Simulation summary

Compound  Space group  System  Method  Result
BiSbSeTe2  Cm  +3% biaxial strain in the (001) plane  r2SCAN+D3(BJ)  longest distance from Te to its first shell of neighbours 3.225 Å; strain normal to the (001) plane -2.107 %
Pt2S2SeTe  Cm  -1% uniaxial strain along [100]  LDA  longest distance from Te to its first shell of neighbours 2.639 Å; mean transverse strain 0.222 %
W₄Se₇Te  Cm, #8  +1.2% equibiaxial strain in (100)  PBE+D3(BJ)  longest distance from Te to its first shell of neighbours 2.716 Å; strain normal to the (100) plane -0.478 %
Pb₃Se₂Te  C2/m, #12  -1% equibiaxial strain in (001)  LDA  longest distance from Te to its first shell of neighbours 3.160 Å; strain normal to the (001) plane 0.955 %
W₂Ti₂SeSTe₆  Pm, #6  +1.5% equibiaxial strain in (001)  rev-vdW-DF2  longest distance from Te to its first shell of neighbours 2.814 Å; strain normal to the (001) plane -1.042 %
PtPdTeSe₃  Pc, #7  +1% equibiaxial strain in (001)  rev-vdW-DF2  longest distance from Te to its first shell of neighbours 2.630 Å; strain normal to the (001) plane -0.390 %
Te₁₁Se  C2, #5  -2% equibiaxial strain in (001)  PBEsol  longest distance from Te to its first shell of neighbours 2.921 Å; strain normal to the (001) plane 2.948 %
Ga₈Te₃Se₃S₂  Cm, #8  uniaxial strain ∥ [010]: +3%  PBE+D3(BJ)  longest distance from Te to its first shell of neighbours 2.664 Å; mean transverse strain -0.706 %
ZnCd₂Hg₃S₃Te₃  Cm, #8  -1% equibiaxial strain in (001)  r2SCAN  longest distance from Te to its first shell of neighbours 2.825 Å; strain normal to the (001) plane 0.809 %
Zn₂Hg₂Se₃Te  Pm, #6  under an applied pressure of 6 GPa  PBEsol  longest distance from Te to its first shell of neighbours 2.726 Å; change in volume -10.37 %
MoTeO₆  Pmn2₁, #31  -  rev-vdW-DF2  longest distance from Te to its first shell of neighbours 2.001 Å
Cd2HgSTe2  Imm2  +0.8% uniaxial strain along [001]  r2SCAN  longest distance from Te to its first shell of neighbours 2.824 Å; mean transverse strain -0.290 %